compound & space group & functional & remark & mixing energy relative to ZrTiS$_4$ and ZrTiSe$_4$ in the P2/m structure [meV/atom] \\
\hline
Ti$_2$Zr$_2$Se$_7$S & Cm, monoclinic & r2SCAN+rVV10 & doubtful: the cell and its end members may not have kept one structure & 2.265 \\